Calculated properties

Q: What does r2SCAN meta-GGA give for MgCd2Te3 (C222) (C222 order with 27% unlike pairs)?
A: The volume per atom is 31.0 Å³/atom.